Q: What does r2SCAN meta-GGA give for Si: silicon with 1 Li and 1 H added, and 1 Si removed, in charge state −2, structure 64b2a2?
A: The E − E_start is -1.16 eV.